DFT results

Compound, Space group, System, Theory, Remark, Result, measured
Sn3CdO4, #25, under 3 GPa pressure, r²SCAN+D3(BJ), -, lattice constant a 3.701 Å; lattice constant b 7.636 Å; lattice constant c 4.478 Å; density 6.986 g/cm³; mean distance to the nearest neighbour 2.157 Å; shortest distance from Cd to its first shell of neighbours 2.221 Å, -
alpha-elemental iron, -, -, DFT (PBE), -, lattice constant a 2.841 Å; density 8.091 g/cm³; mean distance to the nearest neighbour 2.460 Å, "a = 2.866 Å (α), density = 7.86 g/cm³ (pure)"
Bi6Cd8NaCs, #47, -, DFT (PBE), -, lattice constant a 4.907 Å; lattice constant b 9.785 Å; lattice constant c 11.19 Å; density 7.134 g/cm³; mean distance to the nearest neighbour 3.140 Å; shortest distance from Cs to its first shell of neighbours 4.003 Å, -
PtZrSi2, #26, +1% strain applied along the [010] axis, DFT (PBEsol), -, lattice constant a 3.034 Å; lattice constant b 6.989 Å; lattice constant c 6.117 Å; density 8.769 g/cm³; mean distance to the nearest neighbour 2.550 Å; shortest distance from Si to its first shell of neighbours 2.453 Å, -
TlErSeTe, #160, -, DFT (PBE), -, lattice constant a 4.333 Å; lattice constant c 23.67 Å; density 7.482 g/cm³; mean distance to the nearest neighbour 3.068 Å, -
Sn2Ge2S7Se, #156, -, rev-vdW-DF2, -, lattice constant a 3.583 Å; lattice constant c 23.48 Å; density 4.364 g/cm³; mean distance to the nearest neighbour 2.531 Å, -
Ge2SiN4, #11, -3% isotropic strain within the (001) plane, DFT (PBE), -, lattice constant a 7.700 Å; lattice constant b 2.954 Å; lattice constant c 8.040 Å; density 4.728 g/cm³; mean distance to the nearest neighbour 1.769 Å; shortest distance from Ge to its first shell of neighbours 1.809 Å, -
niobia, #55, +0.75% isotropic strain within the (001) plane, DFT (PBE), -, lattice constant a 5.782 Å; lattice constant b 12.23 Å; lattice constant c 3.597 Å; density 3.470 g/cm³; mean distance to the nearest neighbour 1.856 Å; shortest distance from Nb to its first shell of neighbours 1.800 Å, unstrained Nb2O5 (phase not stated): density = 4.47 g/cm³
NiPdPtFe, #47, +2% strain applied along the [010] axis, DFT (PBEsol), -, lattice constant a 3.597 Å; lattice constant b 3.872 Å; lattice constant c 3.788 Å; density 13.09 g/cm³; mean distance to the nearest neighbour 2.612 Å; shortest distance from Pt to its first shell of neighbours 2.612 Å, -
cubic double perovskite Pb2ScSbO6, -, -1% isotropic strain within the (111) plane, DFT (PBE), "doubtful: the cells may differ in a second way, such as a distortion that only some of them made, so their differences needn't come from the stated change", lattice constant a 8.181 Å; density 8.219 g/cm³; mean distance to the nearest neighbour 2.150 Å; shortest distance from Sb to its first shell of neighbours 2.000 Å; longest distance from Sb to its first shell of neighbours 2.000 Å; strain normal to the (111) plane 1.585 %, "unstrained Pb2ScSbO6 (double perovskite, Fm-3m): a = 8.105 Å"
Ge2BiSbTe5, #160, -, rev-vdW-DF2, -, lattice constant a 4.263 Å; lattice constant c 53.63 Å; density 6.575 g/cm³; mean distance to the nearest neighbour 2.974 Å; shortest distance from Te to its first shell of neighbours 2.841 Å; longest distance from Te to its first shell of neighbours 3.246 Å, -
Si2CO6, #5, -0.5% isotropic strain within the (001) plane, DFT-LDA, -, lattice constant a 7.435 Å; lattice constant b 4.778 Å; lattice constant c 5.058 Å; density 3.035 g/cm³; mean distance to the nearest neighbour 1.478 Å; shortest distance from O to its first shell of neighbours 1.376 Å, -
Ni2Pt2MoTi, #12, +1% isotropic strain within the (001) plane, DFT (PBE), -, lattice constant a 8.877 Å; lattice constant b 2.788 Å; lattice constant c 7.501 Å; density 12.70 g/cm³; mean distance to the nearest neighbour 2.638 Å; shortest distance from Ti to its first shell of neighbours 2.704 Å, -
21R-carborundum, -, +0.8% isotropic strain within the (0001) plane, DFT (PBE), -, lattice constant a 3.120 Å; lattice constant c 53.06 Å; density 3.126 g/cm³; mean distance to the nearest neighbour 1.901 Å; shortest distance from Si to its first shell of neighbours 1.899 Å; longest distance from Si to its first shell of neighbours 1.908 Å, "SiC (6H, P63mc): density = 3.22 g/cm³ (ceramic, commercial pressure-densified, proprietary additives); unstrained SiC (21R, R3m): a = 3.08, c = 52.89 Å"
In3Cu5O4, Pm, at 2 GPa, DFT (PBEsol), -, lattice constant a 5.176 Å; lattice constant b 6.339 Å; lattice constant c 5.616 Å; density 6.924 g/cm³; mean distance to the nearest neighbour 1.948 Å; shortest distance from O to its first shell of neighbours 1.818 Å, -
PbSn2Si, #25, -1.5% isotropic strain within the (001) plane, DFT (PBE), -, lattice constant a 4.453 Å; lattice constant b 4.519 Å; lattice constant c 6.634 Å; density 5.881 g/cm³; mean distance to the nearest neighbour 2.733 Å; shortest distance from Si to its first shell of neighbours 2.674 Å, -